First-principles data

r2SCAN on HSE06 geometries predicts that a Liᵢ-Y_{Hf} pair in baddeleyite-type hafnium dioxide (charge -1, spin 1/2, about C1 symmetry, nucleus: O with 4 Hf at 2.11 to 2.25 Å, 2.14 Å from the atom with the most spin) (remark: this charge is never the stable one) has a quadrupole coupling eQVzz/h of ¹⁷O of -0.67 MHz and a net spin on the atom (in its Voronoi cell) of 0.085 electrons.